First-principles data

the Σ37 (743)[-111] symmetric tilt grain boundary in bcc Ta | DFT (r2SCAN) (remark: not checked against measurements; may depend on the cell's size) | separation energy per unit area with respect to the crystal's relaxed free surfaces: 4.92 J/m^2
Σ5 (430)//(100) asymmetric [001] tilt boundary in fcc Al | DFT (r2SCAN) (remark: not checked against measurements) | separation energy per unit area with respect to the crystal's relaxed free surfaces: 1.54 J/m^2 | bulk W$_{sep}$ on the GB planes: 2.22 J/m^2
Σ7 (41-50)[0001] symmetric tilt grain boundary in hcp Hf | DFT (r2SCAN) (remark: not checked against measurements; a lower structure may exist; may depend on the cell's size; the boundary is a wide layer) | separation energy per unit area with respect to the crystal's relaxed free surfaces: 3.50 J/m^2
Σ17 (223)[1$\bar{1}$0] symmetric tilt boundary of a diamond-cubic carbon bicrystal | DFT (r2SCAN) (remark: not checked against measurements; a lower structure may exist) | separation energy per unit area with respect to the crystal's relaxed free surfaces: 8.16 J/m^2
the Σ13 (320)[001] symmetric tilt grain boundary in fcc Ag | DFT (r2SCAN) (remark: not checked against measurements) | separation energy per unit area with respect to the crystal's relaxed free surfaces: 1.74 J/m^2 | bulk W$_{sep}$ on the GB planes: 2.23 J/m^2
(21$\bar{3}$1) twin in hexagonal close-packed rhenium | DFT (r2SCAN) (remark: not checked against measurements) | separation energy per unit area with respect to the crystal's relaxed free surfaces: 5.43 J/m^2 | bulk W$_{sep}$ on the GB planes: 7.10 J/m^2
(11$\bar{2}$2)/(11$\bar{2}$2) symmetric tilt interface with common [1$\bar{1}$00] axis between two grains of hcp Zr | DFT (r2SCAN) (remark: not checked against measurements; r2SCAN puts another bulk phase lower; a lower structure may exist; the boundary is a wide layer) | separation energy per unit area with respect to the crystal's relaxed free surfaces: 3.53 J/m^2
Σ43 (335)[1-10] symmetric tilt grain boundary in rock-salt MgO | DFT (r2SCAN) (remark: not checked against measurements) | separation energy per unit area with respect to the crystal's relaxed free surfaces: 5.51 J/m^2 | bulk W$_{sep}$ on the GB planes: 8.01 J/m^2
Σ7 (321)[-111] symmetric tilt grain boundary in rock-salt TaC | DFT (r2SCAN) (remark: not checked against measurements) | separation energy per unit area with respect to the crystal's relaxed free surfaces: 4.30 J/m^2 | bulk W$_{sep}$ on the GB planes: 6.76 J/m^2
Σ29 (520)[001] symmetric tilt grain boundary in bcc W | DFT (r2SCAN) (remark: not checked against measurements) | separation energy per unit area with respect to the crystal's relaxed free surfaces: 5.28 J/m^2 | bulk W$_{sep}$ on the GB planes: 8.11 J/m^2
the (30-32)[1-210] symmetric tilt grain boundary in AlB2-type TiB2 | DFT (r2SCAN) (remark: not checked against measurements) | separation energy per unit area with respect to the crystal's relaxed free surfaces: 5.03 J/m^2 | bulk W$_{sep}$ on the GB planes: 7.77 J/m^2
Σ73 (981)[-111] symmetric tilt grain boundary in fcc Ir | DFT (r2SCAN) (remark: not checked against measurements; a lower structure may exist) | separation energy per unit area with respect to the crystal's relaxed free surfaces: 4.75 J/m^2
(11$\bar{2}$5) TB in WC-type TaN | DFT (r2SCAN) (remark: not checked against measurements) | separation energy per unit area with respect to the crystal's relaxed free surfaces: 4.60 J/m^2 | bulk W$_{sep}$ on the GB planes: 7.61 J/m^2
Σ75 (7-51)[11-2] symmetric tilt grain boundary in diamond-cubic Ge | DFT (r2SCAN) (remark: not checked against measurements) | separation energy per unit area with respect to the crystal's relaxed free surfaces: 1.98 J/m^2 | bulk W$_{sep}$ on the GB planes: 2.40 J/m^2